Simulation summary

Formula, Symmetry, System, Theory, Remark, Result
SiHCl(CH3)2 + H2 → SiH2ClCH3 + CH4 (gas-phase protonolysis), -, -, transition-state theory with Eckart tunneling on ωB97M-V//ωB97X-D3(BJ), this method missed its lab check on rates, decadic logarithm of the reaction rate constant in cm³ per molecule per second at 100 °C in the high-pressure limit -51.3; decadic logarithm of the reaction rate constant in cm³ per molecule per second at 200 °C in the high-pressure limit -43.1; decadic logarithm of the reaction rate constant in cm³ per molecule per second at 300 °C in the high-pressure limit -37.8; decadic logarithm of the reaction rate constant in cm³ per molecule per second at 400 °C in the high-pressure limit -34.0
bixbyite indium(III) oxide, "Ia-3, no. 206", "Ga_In–O_i complex, charge +1, spin 1/2, on the In site with 6 O at a mean 2.19 Å, about C1 symmetry, nucleus: In with 5 O at 2.07 to 2.20 Å, 2.96 Å from the atom with the most spin", PBEsol on HSE06 geometries, the isotropic part lacks core polarization, isotropic hyperfine coupling constant a_iso for ¹¹⁵In -3.42 MHz; ¹¹⁵In dipolar hyperfine coupling T (A∥ = A_iso + 2T) 3.17 MHz
bare α-Al2O3(0001), -, "band of the rock of CH3 bonded to Si (the highest in wavenumber of 4 such; 3 modes per cell) at the reacting site after the step SiMe3Cl → SiMe3* + Cl*, 1.4 nm² cell", r2SCAN+rVV10, "not checked against measurements; other bonds also changed, which the equation doesn't show; the product may have lower forms", IR intensity per cell from the dynamic dipole normal to the surface 63 km/mol
"AlN with dual cation substitution by Zn (25%) and Mo (8.33%) in the layered-hexagonal (h-BN-type) phase, layers held planar", -, "unstressed, disorder represented by a single Al32Zn12Mo4N48 quasirandom cell", LDA, "not checked against measurements; an electronic state is unsure; a structure has almost no gap, so the k-mesh may be too coarse", ΔE relative to wurtzite 164.8 meV per formula unit
SiF4 adsorption on clean P6_3mc ZnO(10-10), -, "adsorbed as the whole molecule, 0.75 per square nanometre", r2SCAN+rVV10, -, "adsorbate charge state from Bader charge analysis (net charge, electron gain negative) -0.01 e; ΔE_vac on adsorption 0.65 eV"
a-Ta72C18N10, -, liquid-quenched, LDA on PBEsol geometries, a learned potential made the glass, electronic density of states at the Fermi energy 0.54 states/(eV atom)
reaction MoO2(acac)2* → MoO2(acac)* + acac* on Mo(110) precovered with 24.0 B per nm², -, "1.75 nm² cell, acac: acetylacetonate", optB88-vdW//rev-vdW-DF2, the same calculation in rev-vdW-DF2 missed its lab check on clean surfaces' barriers; a ligand has nearly left the adsorbed molecule; the search may have missed a lower arrangement of the layer; the saddle is mainly another motion than the bond's breaking, activation energy from the adsorbed reactant 1.21 eV
Ni(EtCp)2 adsorbed on Al/Ni-terminated NiAl(110) precovered with 11.0 H per nm², -, 1.64 nm² cell, optB88-vdW//rev-vdW-DF2, the same calculation in rev-vdW-DF2 missed its lab check on clean surfaces, Ead (negative = bound) -1.06 eV; change in E_ads with respect to the pristine surface (positive = less strongly bound) 0.08 eV
non-crystalline In-Ga oxide of metal composition In:Ga = 1:5, -, "Ga atom (bonded to 4 O at 1.85 to 1.93 Å), quenched, defect-free, sample ID 5", r2SCAN, such values missed their lab check; a learned potential made the glass, C_Q(⁷¹Ga) 37.4 MHz; quadrupole asymmetry parameter η 0.49
zincblende aluminum arsenide, -, "v_As–H_i complex, charge 0, C2v symmetry, local vibrational mode: the 7th highest of 7, mostly of atoms other than the defect's H, in a phonon gap", r2SCAN, the cell may be too small; may depend on the cell's size and k-points, "modal KE fraction (Al neighbour, 1.83 Å from defect H) 0.19; modal KE fraction (Al neighbour, 1.84 Å from defect H) 0.19; modal KE fraction (nearby As, higher value of 2) 0.12; squared amplitude of the normalized mass-weighted eigenvector on a nearby As atom (smaller value of 2 such atoms) 0.12"
orthorhombic perovskite PbZrO3, Pbam, "Er on Pb's site, on the 4h site with 8 O neighbours at a mean 2.73 Å, in the growth that favours it most, with chemical potentials relative to the elements of -6 eV for Er and 0 eV for Pb", r2SCAN with HSE06 band edges, the guest's 4f shell is frozen; not checked against measurements, formation energy at the VBM for charge state +1 -1.49 eV; formation energy at the VBM for charge state 0 2.31 eV; formation energy at the VBM for charge state -1 5.55 eV; defect formation energy E^f for a mid-gap Fermi level 0.44 eV
adsorbate-free monoclinic WO3(001) surface, -, "ordered monolayer of the phosphonic acid C11H23O3P (R-PO(OH)2 → RPO3H* + H*, R = undec-10-enyl, H* on a surface anion), molecular coverage 3.69 nm⁻², 2 per periodic cell", rev-vdW-DF2, "this kind of calculation missed its lab check; such tilts were far too large; protons moved, so the layer isn't quite the equation's product", "average cant angle of the tails, measured from the surface normal 48.5 degrees"
rhombohedral LAO, -, "W_La center, chemical potentials referenced to the elemental phases", HSE06, a hybrid suits this metal reservoir poorly; not checked against measurements, defect formation energy E^f for a mid-gap Fermi level 8.00 eV; thermodynamically stable charge state at EF = E_VBM + Eg/2 1 e; formation energy at the VBM for charge state +3 0.19 eV; formation energy at the VBM for charge state +1 5.25 eV; formation energy at the VBM for charge state 0 9.16 eV; formation energy at the VBM for charge state -1 14.05 eV
GaAs(110) slab with a single H adsorbed on every top-layer As and a single OH on every top-layer Ga, -, "band of the Mo-O stretch of O bonded to Ga and Mo (mixed with the Ga-O stretch of O bonded to Ga and Mo; one mode per cell) at the reacting site after the step O-H* + MoO2Cl2 → O-MoO2Cl* + HCl, supercell cross-section 1.4 nm²", r2SCAN+rVV10, not checked against measurements; the product may have lower forms, IR intensity per cell from the dynamic dipole normal to the surface 110 km/mol
gas-phase dissociative ionization e⁻ + Pd(OH)(hfac) → Pd(hfac) + OH⁺ + 2 e⁻, -, hfac: hexafluoroacetylacetonato, r2SCAN-D4//ωB97X-D3(BJ), not checked against measurements, thermochemical onset at 0 K 15.58 eV
breaking of the silicon-silicon bond in SiH(SiH3)2-SiH3 (a molecular model of silicon) by the OH⁻ ion in water, -, "3 added explicit waters, c(etchant) = 1 mol/L, along the associative path", r2SCAN-D4/SMD//B3LYP-D4, this method missed its lab check, Gibbs energy ΔG of the post-reactive complex relative to the reactants at infinite separation (25 °C) -46.4 kJ/mol
Ge4SeS3, P-1, "interstitial Cl, an ordered alloy, in the growth that favours it most, with chemical potentials relative to the elements of -1.44 eV for Cl", r2SCAN+rVV10 with HSE06 band edges, a lower state may be missing; not converged with the cell's size; not checked against measurements, formation energy at the VBM for charge state +3 1.69 eV; formation energy at the VBM for charge state +2 1.91 eV; formation energy at the VBM for charge state +1 0.98 eV; formation energy at the VBM for charge state -1 2.33 eV; defect formation energy E^f for a mid-gap Fermi level 1.52 eV
α-cristobalite SiO2(101) with 4.9 single silanols per nm², -, "gain peak (mostly the bend of OH bonded to Hf and Si) in the infrared difference spectrum (after less before, reacting groups only, field normal to the surface, 20 cm-1 line width) of the step O-H* + HfCl4 → O-HfCl3* + HCl, 1.6 nm² cell", r2SCAN+rVV10, such values missed their lab check in r2SCAN+rVV10; the product may have lower forms, wave number (harmonic) 1136 1/cm
"H-precovered InN(0001), reaction site excepted", -, "reaction OH* + H* → O* + H2(g) (elimination from an adsorbed fragment; the group's H leaves with the other site's H) at two neighbouring top atoms (In-OH and In-H), θ(H) = 3/4, in-plane cell area 1.30 nm²", transition-state theory on rev-vdW-DF2//r2SCAN+rVV10, not checked against measurements; the surface rearranged as it relaxed, log10 k (k in s⁻¹) at 400 °C 3.9; log10 k (k in s⁻¹) at 550 °C 5.5; log10 k (k in s⁻¹) at 700 °C 6.6
Mn replacing Co at the coincident-site interface formed by Si-terminated CoSi2(111) and N-terminated WC-type TaN(0001), -, "1 solute per 0.86 nm², 7:12 surface unit cell match, twist angle 10.9°, TaN strain -2.2% and -2.2%", r2SCAN, "not checked against measurements; an idealized interface, with no sites tried inside the TaN; a lower structure may exist; the clean interface may be only metastable; the solute relaxes over 1 Å off that site", "E_seg,min (from a substitutional site in bulk CoSi2, negative if bound) -1.20 eV"
amorphous oxide with a metal composition of In:Ga:Zn = 2:1:2, -, "28 In atoms, quenched, defect-free, sample ID 7", r2SCAN, "such values missed their lab check, which had only other elements; a learned potential made the glass", overall mean magnitude of the ¹¹⁵In NMR quadrupolar coupling C_Q 210 MHz; mean absolute ¹¹⁵In C_Q of the 3 InO4 sites 243 MHz; mean absolute ¹¹⁵In C_Q of the 9 InO5 sites 229 MHz; mean absolute ¹¹⁵In C_Q of the 16 InO6 sites 194 MHz
InGaZnO4 (IGZO), "P2/m, no. 10", "W_In–v_Zn complex, cation-ordered model, 6-fold O-coordinated In site, mean neighbour distance 2.19 Å, spin moment 0 μB at charge +1 and 1 μB at charge 0", r2SCAN, one charge would lose its carrier to a band, generalised configuration coordinate offset ΔQ between the +1 and 0 charge states 1.80 amu^½ Å; maximum atomic displacement between charge states +1 and 0 0.11 Å
"SiH3Cl(ads) → SiH3(ads) + Cl(ads) on Si-terminated NiSi2(111), CH2CHCH2-precovered at 5.2 nm⁻²", -, cell cross-section 1.15 nm^2, harmonic transition-state theory on RPBE//rev-vdW-DF2, "the surface itself rearranges; the layer has a lower arrangement that the search missed; the layer rearranges into a higher form than its reference, and a lower one may exist; the search may have missed a lower arrangement of the layer; only an estimate, as no saddle converged; the reactant is unbound in this method, so this means little", base-10 logarithm of the forward reaction rate constant in s⁻¹ at 200 °C -22.0; base-10 logarithm of the forward reaction rate constant in s⁻¹ at 300 °C -16.3; base-10 logarithm of the forward reaction rate constant in s⁻¹ at 400 °C -12.2
perovskite SrHfO3 with 1 Y for Hf and 1 interstitial H in 8 formula units, -, "lowest arrangement found, stress-free, space group P1, pseudocubic axes a ≤ b ≤ c", LDA, the same calculation in r2SCAN+rVV10 missed its lab check, proportion of the ionic dielectric response along b arising from the soft phonon 0.10